DFT (PBE) gives the (010) facet of La₂CdSi (Amm2) (4.5-Å-thick slab) a surface energy of 0.84 J/m^2.
SevenNet-l3i5 (machine-learned potential) predicts that the (001) surface of TiCoSi (Pnma) (10.2 Å film) has a surface energy of 2.28 J/m^2.
DFT-LDA gives the (001) facet of rock-salt indium nitride (9.3-Å-thick slab) (remark: doubtful: it includes the strain energy of another functional's geometry) a surface energy of 1.07 J/m^2.
RPBE predicts that the (101) facet of Ca₄SiGe (P4/mmm) (16.4-Å-thick slab) (remark: doubtful: it includes the strain energy of another functional's geometry) has a surface energy of 0.40 J/m^2.
DFT-LDA gives the (0001) surface of LuAl3 (P63/mmc) (9.2 Å film) (remark: doubtful: it includes the strain energy of another functional's geometry) a surface energy of 1.46 J/m^2.
PET-OMat-S (machine-learned potential) gives the (110) facet of niobium arsenide (I4₁md) (3.6-Å-thick slab) a surface energy of 1.64 J/m^2.
DFT (PBE) gives the (001) surface of HfTiSi4 (P2/c) (8.4 Å film) (remark: doubtful: it includes the strain energy of another functional's geometry) a surface energy of 2.12 J/m^2.
RPBE gives the (100) facet of rutile germanium dioxide (P4₂/mnm) (8.9-Å-thick slab) (remark: doubtful: it includes the strain energy of another functional's geometry) a surface energy of 0.51 J/m^2.
MS2 gives the (010) facet of GeSiO₄ (P2₁2₁2) (9.4-Å-thick slab) (remark: doubtful: it includes the strain energy of another functional's geometry) a surface energy of 1.38 J/m^2.
MACE-MPA-0 (machine-learned potential) predicts that the (112̄0) facet of WCo (P6̄m2) (4.0-Å-thick slab) has a surface energy of 2.65 J/m^2.
MACE-MPA-0 (machine-learned potential) gives the (11-20) surface of Li4Ag2InBi (R3m) (7.0 Å film) a surface energy of 0.53 J/m^2.
PBE+D3 gives the (112̄0) facet of GaAlAsSb (P3m1) (6.3-Å-thick slab) (remark: doubtful: it includes the strain energy of another functional's geometry) a surface energy of 0.65 J/m^2.
PET-OMAD-S (machine-learned potential) gives the (110) facet of Ti₂AuCu (P4mm) (9.0-Å-thick slab) a surface energy of 1.77 J/m^2.
PET-OMAD-S (machine-learned potential) predicts that the (101̄0) facet of dhcp aluminum (P6₃/mmc) (9.9-Å-thick slab) has a surface energy of 0.97 J/m^2. As measured, Al (fcc, Fm-3m) has a mean surface energy of 1.169 J/m² (polycrystal, ultrasonic measurement).
DFT (PBEsol) gives the (112̄0) facet of lithium indium telluride (P3m1) (9.0-Å-thick slab) a surface energy of 0.23 J/m^2.
DFT (PBEsol) predicts that the (110) surface of rutile TiO2 (P42/mnm) (6.5 Å film) has a surface energy of 0.45 J/m^2. Experiment gives TiO2 (rutile, P42/mnm) a mean surface energy of 2.2 J/m² (calorimetry).